Computed values

MACE-MPA-0 (machine-learned potential) predicts that germanium at the tin position (Ge_Sn) (12-fold site) in yttrium tin antimonide Y2Sn3Sb (space group I41/amd) (1 out of 12) has a substitution energy of 0.05 eV.